DFT results

1. pristine (0001) facet of Ru, ordered monolayer of the phosphonic acid C4H11O3P (R-PO(OH)2 → RPO3* + H2, R = butyl), 3.97 molecules per nm², 1 per cell: rev-vdW-DF2 number of gauche bonds in the tails 0 per cell, mean number of bonds to the surface 3 per molecule, mean bond length from the molecule's O to the surface's Ru 2.05 Å
2. pristine (0001) facet of Co, ordered monolayer of the carboxylic acid C5H10O2 (R-COOH → RCOO* + ½ H2, R = butyl), 3.81 molecules per nm², 1 per cell: rev-vdW-DF2 number of gauche bonds in the tails 0 per cell, mean number of bonds to the surface 2 per molecule, mean bond length from the molecule's O to the surface's Co 1.97 Å
3. pristine (110) facet of Mo, ordered monolayer of the phosphonic acid C12H24F3O3P (R-PO(OH)2 → RPO3H* + ½ H2, R = 12,12,12-trifluorododecyl), 4.77 molecules per nm², 1 per cell: rev-vdW-DF2 number of gauche bonds in the tails 0 per cell, mean number of bonds to the surface 3 per molecule, mean bond length from the molecule's O to the surface's Mo 2.27 Å
4. uncoated Cu$_{2}$O(111) substrate, ordered monolayer of the sulfonic acid C18H38O3S (R-SO3H → RSO3* + H*, R = octadecyl, H* on a surface anion), 4.84 molecules per nm², 3 per cell: rev-vdW-DF2 (remark: a non-stoichiometric surface may be more stable; not every molecule is bonded to the surface; protons moved, so the layer isn't quite the equation's product; includes a rearrangement of the surface) number of gauche bonds in the tails 0 per cell, mean number of bonds to the surface 0.67 per molecule, mean bond length from the molecule's O to the surface's Cu 1.89 Å
5. pristine (111) facet of Cu, ordered monolayer of the carboxylic acid C12H24O2 (R-COOH → RCOO* + ½ H2, R = undecyl), 4.55 molecules per nm², 1 per cell: rev-vdW-DF2 number of gauche bonds in the tails 0 per cell, mean number of bonds to the surface 2 per molecule, mean bond length from the molecule's O to the surface's Cu 1.99 Å
6. bare (0001)-oriented α-Al$_{2}$O$_{3}$ substrate, ordered monolayer of the carboxylic acid C13H26O2 (R-COOH → RCOO* + H*, R = dodecyl, H* on a surface anion), 2.56 molecules per nm², 1 per cell: rev-vdW-DF2 number of gauche bonds in the tails 0 per cell, mean number of bonds to the surface 1 per molecule, bond length from the molecule's O to the surface's Al 1.79 Å
7. pristine (111) facet of Ir, ordered monolayer of the carboxylic acid C19H38O2 (R-COOH → RCOO* + ½ H2, R = octadecyl), 4.49 molecules per nm², 2 per cell: rev-vdW-DF2 number of gauche bonds in the tails 0 per cell, mean number of bonds to the surface 2 per molecule, mean bond length from the molecule's O to the surface's Ir 2.11 Å
8. bare monoclinic HfO2(001), ordered monolayer of the phosphonic acid C11H25O4P (R-PO(OH)2 → RPO3H* + H*, R = 11-hydroxyundecyl, H* on a surface anion), 2.53 molecules per nm², 2 per cell: rev-vdW-DF2 (remark: protons moved, so the layer isn't quite the equation's product; includes a rearrangement of the surface) number of gauche bonds in the tails 0 per cell, mean number of bonds to the surface 4 per molecule, mean bond length from the molecule's O to the surface's Hf 2.25 Å
9. bare wurtzite ZnO(10-10), ordered monolayer of the phosphonic acid C8H19O3P (R-PO(OH)2 → RPO3H* + H*, R = octyl, H* on a surface anion), 3.98 molecules per nm², 2 per cell: rev-vdW-DF2 (remark: a proton has passed between the heads, so the equation gives their average form) number of gauche bonds in the tails 0 per cell, mean number of bonds to the surface 1.5 per molecule, mean bond length from the molecule's O to the surface's Zn 1.93 Å
10. pristine (110) facet of W, ordered monolayer of the thiol C11H22S (R-SH → RS* + ½ H2, R = undec-10-enyl), 3.54 molecules per nm², 1 per cell: rev-vdW-DF2 number of gauche bonds in the tails 0 per cell, mean number of bonds to the surface 3 per molecule, mean bond length from the molecule's S to the surface's W 2.49 Å
11. bare m-ZrO$_{2}$($\bar{1}$11) surface, ordered monolayer of the carboxylic acid C9H18O2 (R-COOH → RCOO* + H*, R = octyl, H* on a surface anion), 2.25 molecules per nm², 1 per cell: rev-vdW-DF2 number of gauche bonds in the tails 0 per cell, mean number of bonds to the surface 2 per molecule, mean bond length from the molecule's O to the surface's Zr 2.21 Å
12. Ge(100)-(2×1), with one H on each dimer atom, ordered monolayer of the alkene C6H12 (Ge-H* + R-CH=CH2 → Ge-CH2CH2R*, R = butyl), 3.13 molecules per nm², 1 per cell: rev-vdW-DF2 number of gauche bonds in the tails 0 per cell, mean number of bonds to the surface 1 per molecule, bond length from the molecule's C to the surface's Ge 2.00 Å
13. pristine (111) facet of Au, ordered monolayer of the thiol C11H25NS (R-SH → RS* + ½ H2, R = 11-aminoundecyl), 5.49 molecules per nm², 2 per cell: rev-vdW-DF2 (remark: without the metal adatoms that real thiolates bind; without the herringbone reconstruction) number of gauche bonds in the tails 0 per cell, mean number of bonds to the surface 1.5 per molecule, mean bond length from the molecule's S to the surface's Au 2.45 Å
14. bare m-WO$_{3}$(001) surface, ordered monolayer of the amine C4H11N (R-NH2 → RNH2*, R = butyl), 1.84 molecules per nm², 1 per cell: rev-vdW-DF2 number of gauche bonds in the tails 0 per cell, mean number of bonds to the surface 1 per molecule, bond length from the molecule's N to the surface's W 2.35 Å
15. pristine (111) facet of Ag, ordered monolayer of the phosphonic acid C4H11O3P (R-PO(OH)2 → RPO3H* + ½ H2, R = butyl), 4.63 molecules per nm², 1 per cell: rev-vdW-DF2 number of gauche bonds in the tails 0 per cell, mean number of bonds to the surface 2 per molecule, mean bond length from the molecule's O to the surface's Ag 2.25 Å
16. bare anatase TiO2(101), ordered monolayer of the amine C10H6F17N (R-NH2 → RNH2*, R = 1H,1H,2H,2H-perfluorodecyl), 2.07 molecules per nm², 2 per cell: rev-vdW-DF2 number of gauche bonds in the tails 0 per cell, mean number of bonds to the surface 1 per molecule, mean bond length from the molecule's N to the surface's Ti 2.29 Å
17. H-terminated Si(100)-(2×1) (one H per dimer atom), ordered monolayer of the alkene C12H7F17 (Si-H* + R-CH=CH2 → Si-CH2CH2R*, R = 1H,1H,2H,2H-perfluorodecyl), 2.26 molecules per nm², 2 per cell: rev-vdW-DF2 number of gauche bonds in the tails 0 per cell, mean number of bonds to the surface 1 per molecule, mean bond length from the molecule's C to the surface's Si 1.92 Å
18. bare Ta(110), ordered monolayer of the carboxylic acid C13H26O2 (R-COOH → RCOO* + ½ H2, R = dodecyl), 4.35 molecules per nm², 1 per cell: rev-vdW-DF2 (remark: a carboxylate has bent over, and binds through its carbon too) number of gauche bonds in the tails 0 per cell, mean number of bonds to the surface 8 per molecule, mean bond length from the molecule's O to the surface's Ta 2.20 Å, mean bond length from the molecule's C to the surface's Ta 2.50 Å
19. uncoated TiN(100) substrate, ordered monolayer of the amine C12H27N (R-NH2 → RNH2*, R = dodecyl), 3.74 molecules per nm², 1 per cell: rev-vdW-DF2 number of gauche bonds in the tails 0 per cell, mean number of bonds to the surface 1 per molecule, bond length from the molecule's N to the surface's Ti 2.32 Å